{"compound": "cubic TiRuOsGe", "space_group": "No. 216", "method": "DFT (r2SCAN)", "heat of formation [eV per atom]": -0.60}